DFT results

At the LDA level, Cu3Au-type MnPt3 (111) (6.7 Å thick film) shows a mean distance to the nearest neighbour of 2.685 Å, a distance between the film's outermost nuclei of 4.492 Å and a shortest distance between two atoms of 2.665 Å.